- amorphous HfO2 film surface with an areal OH density of 6.7/nm², reaction C2H3O2* + H2O → AcOH + OH* at a full inhibitor layer of acetic acid (bound by AcOH + OH* → C2H3O2* + H2O; 6.7 per nm²), 1.19 nm² cell, gas at 10 Pa: transition-state theory on r²SCAN+rVV10 (remark: this method missed its lab check on layers' densities and losses; a lower path may exist; an unconfirmed saddle; one patch of a glass that a learned potential made; the loss may only thin the layer; the top comes before the co-reactant splits; with estimated vibrations) log10(r_net / s⁻¹) per site at 150 °C, competing reactions neglected -5.7, log10(r_net / s⁻¹) per site at 250 °C, competing reactions neglected -3.6, log10(r_net / s⁻¹) per site at 350 °C, competing reactions neglected -2.3, log10(r_net / s⁻¹) per site at 450 °C, competing reactions neglected -1.4
- bare TiN(100) slab, reaction CCTBA → Co2(CO)5(C6H10)* + CO* (CCTBA = dicobalt hexacarbonyl tert-butylacetylene) at a full inhibitor layer of butanethiol (bound by BuSH → C4H9S* + ½ H2; 5.6 per nm²), less one molecule per cell,, 1.78 nm² cell, gas at 10 Pa: transition-state theory on optB88-vdW//r²SCAN+rVV10 (remark: not checked against measurements; from a constrained structure, not a true saddle; its electronic state is in doubt; the final products' energy is unknown; the reference layer relaxed to a lower form; with estimated vibrations) log10(r_net / s⁻¹) per site at 150 °C, competing reactions neglected -51.9, log10(r_net / s⁻¹) per site at 250 °C, competing reactions neglected -42.4, log10(r_net / s⁻¹) per site at 350 °C, competing reactions neglected -35.9
- clean W(110), reaction Hf(OiPr)4 → C12H27HfO4* + H* (by C-H scission; Hf(OiPr)4 = tetraisopropoxohafnium) at a full inhibitor layer of butanethiol (bound by BuSH → C4H9S* + ½ H2; 6.1 per nm²), 1.48 nm² cell, gas at 10 Pa: transition-state theory on r²SCAN+rVV10 (remark: not checked against measurements; from a constrained structure, not a true saddle; the final products' energy is unknown; the inhibitors move aside, over an unknown barrier; with estimated vibrations) log10(r_net / s⁻¹) per site at 150 °C, competing reactions neglected -48.9, log10(r_net / s⁻¹) per site at 250 °C, competing reactions neglected -40.8, log10(r_net / s⁻¹) per site at 350 °C, competing reactions neglected -35.2
- clean Ru(0001), reaction [C8H17S]* + Hf(NMe2)4 → NMe2* + [C8H17S]Hf(NMe2)3 (Hf(NMe2)4 = tetrakis(dimethylamido)hafnium) at a full inhibitor layer of 1-octanethiol (bound by OctSH → C8H17S* + ½ H2; 5.7 per nm²), 1.57 nm² cell, gas at 10 Pa: transition-state theory on rev-vdW-DF2//r²SCAN+rVV10 (remark: not checked against measurements; an inhibitor lifts off the surface, over an unknown barrier; from a constrained structure, not a true saddle; the final products' energy is unknown; with estimated vibrations) log10(r_net / s⁻¹) per site at 150 °C, competing reactions neglected -106.5, log10(r_net / s⁻¹) per site at 250 °C, competing reactions neglected -87.5, log10(r_net / s⁻¹) per site at 350 °C, competing reactions neglected -74.5
- H-passivated Si(100)-2×1 with each dimer atom bonded to one H, reaction Si-H* + MoO2Cl2 → Si-MoO2Cl* + HCl (with one of its O inserted into a bond of the surface), 1.18 nm² cell, gas at 10 Pa: transition-state theory on optB88-vdW//r²SCAN+rVV10 (remark: r2SCAN+rVV10 missed its lab check on sticking probabilities; a lower, reacted state exists; a spin crossing wasn't calculated; a structure isn't fully relaxed; other bonds change too; the saddle may be that of another motion; with estimated vibrations) log10(r_net / s⁻¹) per site at 150 °C, competing reactions neglected -7.4, log10(r_net / s⁻¹) per site at 250 °C, competing reactions neglected -5.9, log10(r_net / s⁻¹) per site at 350 °C, competing reactions neglected -4.9, log10(r_net / s⁻¹) per site at 450 °C, competing reactions neglected -4.2
- amorphous SiO2 film surface with an areal OH density of 4.1/nm², reaction O-H* + Ru(EtCp)2 → O-Ru(EtCp)* + EtCpH (Ru(EtCp)2 = bis(ethylcyclopentadienyl)ruthenium) at a full inhibitor layer of 1,3-diisopropylimidazol-2-ylidene (bound by IiPr + H* → C9H17N2*; 0.7 per nm²), 1.45 nm² cell, gas at 10 Pa: transition-state theory on ωB97M-V//r²SCAN+rVV10 (remark: not checked against measurements; one patch of a glass that a learned potential made; the product can fall back, so it assumes a further step that takes 1 s; the slab has a lower form; with estimated vibrations) log10(r_net / s⁻¹) per site at 250 °C, competing reactions neglected -15.3, log10(r_net / s⁻¹) per site at 350 °C, competing reactions neglected -12.2
- a-Si2N2O with mixed termination (1.7 NH2 + 3.4 OH + 3.4 NH per nm²), reaction N-H* + Hf(OtBu)4 → N-Hf(OtBu)3* + tBuOH (Hf(OtBu)4 = tetrakis(tert-butoxo)hafnium), 1.18 nm² cell, gas at 10 Pa: transition-state theory on optB88-vdW//r²SCAN+rVV10 (remark: r2SCAN+rVV10 missed its lab check on sticking probabilities; a lower, reacted state exists; crowded by its periodic images; its edge-sharing tetrahedra may be unusually reactive; one patch of a glass that a learned potential made; the slab has a lower form; with estimated vibrations) log10(r_net / s⁻¹) per site at 150 °C, competing reactions neglected 3.9, log10(r_net / s⁻¹) per site at 250 °C, competing reactions neglected 3.0, log10(r_net / s⁻¹) per site at 350 °C, competing reactions neglected 1.6, log10(r_net / s⁻¹) per site at 450 °C, competing reactions neglected 0.6
- clean Co(0001), reaction Ru(acac)2(CO)2 → Ru(acac)2(CO)* + CO* (Ru(acac)2(CO)2 = bis(acetylacetonato)dicarbonylruthenium), 1.47 nm² cell, gas at 10 Pa: transition-state theory on r²SCAN+rVV10 (remark: this method missed its lab check on sticking probabilities; crowded by its periodic images; the adsorbed molecule has a nearly broken bond; with estimated vibrations) log10(r_net / s⁻¹) per site at 150 °C, competing reactions neglected 0.7, log10(r_net / s⁻¹) per site at 250 °C, competing reactions neglected 3.2, log10(r_net / s⁻¹) per site at 350 °C, competing reactions neglected 4.0, log10(r_net / s⁻¹) per site at 450 °C, competing reactions neglected 4.0
- clean Cu(111), reaction RuO4 → RuO3* + O* at a full inhibitor layer of isopropanol (bound by iPrOH → C3H7O* + ½ H2; 3.4 per nm²), less one molecule per cell,, 1.48 nm² cell, gas at 10 Pa: transition-state theory on rev-vdW-DF2//r²SCAN+rVV10 (remark: not checked against measurements; its electronic state is in doubt; the product can fall back, so it assumes a further step that takes 1 s; with estimated vibrations) log10(r_net / s⁻¹) per site at 150 °C, competing reactions neglected -3.6, log10(r_net / s⁻¹) per site at 250 °C, competing reactions neglected -2.8, log10(r_net / s⁻¹) per site at 350 °C, competing reactions neglected -2.2
- β-Si3N4(0001) with 6.0 OH and 6.0 NH per nm², carrying the product of O-H* + Ru(cymene)(chd) → O-Ru(cymene)(chd·H)*, reaction Ru(cymene)(chd·H)* + H2 → Ru(chd·H)(H2)* + cymene, 1.50 nm² cell, gas at 10 Pa: transition-state theory on r²SCAN+rVV10 (remark: not checked against measurements; a lower path may exist; from a constrained structure, not a true saddle; the slab has a lower form; with estimated vibrations) log10(r_net / s⁻¹) per site at 150 °C, competing reactions neglected -12.6, log10(r_net / s⁻¹) per site at 250 °C, competing reactions neglected -9.3, log10(r_net / s⁻¹) per site at 350 °C, competing reactions neglected -7.0, log10(r_net / s⁻¹) per site at 450 °C, competing reactions neglected -5.3
- amorphous MoO3 surface bearing 4.1 OH groups per square nanometer, a model of the native oxide on Mo metal, reaction O-H* + Mo(PhEt)2 → O-Mo(PhEt)(PhEt·H)* (Mo(PhEt)2 = bis(ethylbenzene)molybdenum), 1.46 nm² cell, gas at 10 Pa: transition-state theory on rev-vdW-DF2//r²SCAN+rVV10 (remark: this method missed its lab check on sticking probabilities; a higher saddle may lie on the way; a lower path may exist; one patch of a glass that a learned potential made; other bonds change too; the product can fall back, so it assumes a further step that takes 1 s; with estimated vibrations) log10(r_net / s⁻¹) per site at 150 °C, competing reactions neglected -13.6, log10(r_net / s⁻¹) per site at 250 °C, competing reactions neglected -11.1, log10(r_net / s⁻¹) per site at 350 °C, competing reactions neglected -9.4, log10(r_net / s⁻¹) per site at 450 °C, competing reactions neglected -8.7
- amorphous Al2O3 film surface with an areal OH density of 7.2/nm², reaction O-H* + MoCl5 → O-MoCl4* + HCl at a full inhibitor layer of pinacolborane (bound by HBpin + H* → BC6H12O2* + H2; 2.7 per nm²), less one molecule per cell,, 1.11 nm² cell, gas at 10 Pa: transition-state theory on optB88-vdW//r²SCAN+rVV10 (remark: not checked against measurements; one patch of a glass that a learned potential made; the slab has a lower form; with estimated vibrations) log10(r_net / s⁻¹) per site at 250 °C, competing reactions neglected 0.5, log10(r_net / s⁻¹) per site at 400 °C, competing reactions neglected -0.1, log10(r_net / s⁻¹) per site at 550 °C, competing reactions neglected -0.4
- wurtzite CoO(0001) with 5.7 bridging OH per nm² (a model of native cobalt oxide), reaction RuCpEt(CO)2 → Ru(C5H5)(CO)2* + Et* (RuCpEt(CO)2 = dicarbonyl(cyclopentadienyl)(ethyl)ruthenium), 1.40 nm² cell, gas at 10 Pa: transition-state theory on r²SCAN+rVV10 (remark: this method missed its lab check on sticking probabilities; a lower path may exist; the product can fall back, so it assumes a further step that takes 1 s; the saddle may be that of another motion; with estimated vibrations) log10(r_net / s⁻¹) per site at 150 °C, competing reactions neglected -19.4, log10(r_net / s⁻¹) per site at 250 °C, competing reactions neglected -18.6, log10(r_net / s⁻¹) per site at 350 °C, competing reactions neglected -18.0, log10(r_net / s⁻¹) per site at 450 °C, competing reactions neglected -17.6
- amorphous InGaZnO4 with 6.9 OH per nm², reaction O-H* + RuO4 → O-RuO3(OH)*, 1.16 nm² cell, gas at 10 Pa: transition-state theory on HSE06-D3(BJ)//r²SCAN+rVV10 (remark: r2SCAN+rVV10 missed its lab check on sticking probabilities; its electronic state is in doubt; one patch of a glass that a learned potential made; the product can fall back, so it assumes a further step that takes 1 s; the slab has a lower form; with estimated vibrations) log10(r_net / s⁻¹) per site at 150 °C, competing reactions neglected -17.7, log10(r_net / s⁻¹) per site at 250 °C, competing reactions neglected -16.7, log10(r_net / s⁻¹) per site at 350 °C, competing reactions neglected -16.1, log10(r_net / s⁻¹) per site at 450 °C, competing reactions neglected -15.6
- hydroxylated wurtzite ZnO(0001) (5.6 bridging OH/nm²), reaction MoCl5 → MoCl4* + Cl* at a full inhibitor layer of aniline (bound by aniline + OH* → C6H6N* + H2O; 4.9 per nm²), 1.44 nm² cell, gas at 10 Pa: transition-state theory on optB88-vdW//r²SCAN+rVV10 (remark: not checked against measurements; a structure isn't fully relaxed; from a constrained structure, not a true saddle; the adsorbed precursor is ionized, so this holds only at about one per cell; the final products' energy is unknown; the polar slab has an unscreened field; with estimated vibrations) log10(r_net / s⁻¹) per site at 250 °C, competing reactions neglected -60.6, log10(r_net / s⁻¹) per site at 400 °C, competing reactions neglected -47.3, log10(r_net / s⁻¹) per site at 550 °C, competing reactions neglected -38.8
- bare WC(0001), W termination, reaction MoO2Cl2 → MoO2Cl* + Cl*, 0.88 nm² cell, gas at 10 Pa: transition-state theory on optB88-vdW//r²SCAN+rVV10 (remark: r2SCAN+rVV10 missed its lab check on sticking probabilities; a bond of the adsorbed molecule is much longer than in the gas; a lower, reacted state exists; a structure isn't fully relaxed; an upper limit; no saddle was found) log10(r_net / s⁻¹) per site at 150 °C, competing reactions neglected 4.3, log10(r_net / s⁻¹) per site at 250 °C, competing reactions neglected 4.2, log10(r_net / s⁻¹) per site at 350 °C, competing reactions neglected 4.2, log10(r_net / s⁻¹) per site at 450 °C, competing reactions neglected 4.1